crystal; symmetry; method; result
NiCu4Zn15; P4/mmm; r²SCAN; "dNN(Ni–Zn) 2.60 angstrom; nearest-neighbour Zn–Zn distance 2.60 angstrom; dNN(Cu–Zn) 2.64 angstrom"
NiPtGa; C2/m; r²SCAN; "dNN(Pt–Ga) 2.54 angstrom; dNN(Ni–Ga) 2.57 angstrom"
CaLaNi2Ge4; Amm2; r²SCAN; "dNN(Ni–Ge) 2.32 angstrom; dNN(Ca–Ge) 3.16 angstrom; dNN(La–Ge) 3.19 angstrom"
Sr6In2Ga; Fmmm; r²SCAN; "dNN(Sr–Ga) 3.40 angstrom; dNN(Sr–In) 3.46 angstrom"
Ba6ZrS8; Fm-3m; r2SCAN+rVV10; "dNN(Zr–S) 2.63 angstrom; dNN(Ba–S) 3.13 angstrom"
Sc3In2Ga; P4/mmm; r²SCAN; "dNN(Sc–Ga) 2.93 angstrom; dNN(Sc–In) 3.13 angstrom"
ZrPtAl2; Pnma; r²SCAN; "dNN(Pt–Al) 2.50 angstrom; dNN(Zr–Al) 2.88 angstrom"
Sr2PdZn3Sn4; P-4m2; r²SCAN; "dNN(Zn–Sn) 2.63 angstrom; dNN(Pd–Sn) 2.71 angstrom; dNN(Sr–Sn) 3.52 angstrom"
AgMn3Cr8S16; R3m; r²SCAN; "dNN(Mn–S) 2.36 angstrom; dNN(Cr–S) 2.38 angstrom; dNN(Ag–S) 2.45 angstrom"
VCr2Ru; F-43m; r²SCAN; "nearest-neighbour Cr–Cr distance 2.58 angstrom; dNN(V–Cr) 2.58 angstrom; dNN(V–Ru) 2.58 angstrom"
Sr4CaY3Te8; R-3m; r2SCAN+rVV10; "dNN(Y–Te) 3.12 angstrom; dNN(Ca–Te) 3.14 angstrom; dNN(Sr–Te) 3.26 angstrom"
CsCl-type DySb; -; r2SCAN+rVV10; dNN(Dy–Sb) 3.26 angstrom
KTl2UCl6; C2/m; r2SCAN+U; "dNN(U–Cl) 2.76 angstrom; dNN(K–Cl) 3.06 angstrom; dNN(Tl–Cl) 3.20 angstrom"
Sr3Al2O5Cl2; P212121; r²SCAN; "dNN(Al–O) 1.73 angstrom; dNN(Sr–O) 2.43 angstrom; dNN(O–Cl) 3.01 angstrom"
Sc2CoPd; P4/mmm; r²SCAN; "dNN(Sc–Co) 2.80 angstrom; dNN(Sc–Pd) 2.80 angstrom"
Ca2CeHfN4; P2/m; r²SCAN; "dNN(Hf–N) 2.24 angstrom; dNN(Ce–N) 2.37 angstrom; dNN(Ca–N) 2.49 angstrom"
YRh4Ag; F-43m; r²SCAN; "nearest-neighbour Rh–Rh distance 2.59 angstrom; dNN(Rh–Ag) 3.05 angstrom; dNN(Y–Rh) 3.06 angstrom"
C3H14F2N2O13S2U2; P21; r2SCAN+rVV10; dNN(U–F) 2.30 angstrom
Nb7Zn6; R-3m; r²SCAN; "nearest-neighbour Nb–Nb distance 2.45 angstrom; nearest-neighbour Zn–Zn distance 2.49 angstrom; dNN(Nb–Zn) 2.66 angstrom"
CrMnPtZn; F-43m; r²SCAN; "dNN(Cr–Mn) 2.64 angstrom; dNN(Mn–Pt) 2.64 angstrom; dNN(Pt–Zn) 2.64 angstrom"
C7H6BFO3; P-1; r2SCAN+rVV10; "dNN(H–O) 0.98 angstrom; dNN(C–H) 1.08 angstrom; dNN(C–O) 1.23 angstrom; dNN(C–F) 1.35 angstrom; dNN(B–O) 1.36 angstrom; nearest-neighbour C–C distance 1.38 angstrom"
MnPd2Pt; P4/mmm; r²SCAN; "dNN(Mn–Pd) 2.76 angstrom; dNN(Pd–Pt) 2.76 angstrom"
BiTeBr; P3m1; r2SCAN+rVV10; "dNN(Bi–Te) 3.02 angstrom; dNN(Bi–Br) 3.10 angstrom"
Sr18Ni13O42; P1; r2SCAN+U; "dNN(Ni–O) 1.81 angstrom; dNN(Sr–O) 2.39 angstrom"
SrPt4Si4; I4/m; r²SCAN; "dNN(Pt–Si) 2.42 angstrom; dNN(Sr–Pt) 3.20 angstrom"
Ti3MnFe4; P4/mmm; r²SCAN; "dNN(Mn–Fe) 2.54 angstrom; dNN(Ti–Fe) 2.62 angstrom"
La2Ni6AlSi; C2/m; r²SCAN; "dNN(Ni–Si) 2.29 angstrom; nearest-neighbour Ni–Ni distance 2.37 angstrom; dNN(Ni–Al) 2.39 angstrom; dNN(La–Ni) 2.97 angstrom"
Sc8Ag2Sn; C2/m; r²SCAN; "dNN(Sc–Ag) 2.77 angstrom; dNN(Sc–Sn) 3.03 angstrom"
GaCrTaO6; P42nm; r2SCAN+U; "dNN(Cr–O) 1.90 angstrom; dNN(Ta–O) 1.95 angstrom; dNN(Ga–O) 1.96 angstrom"
MgRuP; Pnma; r²SCAN; "dNN(Ru–P) 2.34 angstrom; dNN(Mg–P) 2.69 angstrom"
C4H2Cl2N4O2; C2/c; r2SCAN+rVV10; "dNN(H–N) 1.01 angstrom; dNN(O–N) 1.23 angstrom; dNN(C–N) 1.30 angstrom; nearest-neighbour C–C distance 1.40 angstrom; dNN(C–Cl) 1.71 angstrom"
Ru4ZnSi3; P4/mmm; r²SCAN; "dNN(Ru–Si) 2.50 angstrom; dNN(Ru–Zn) 2.56 angstrom"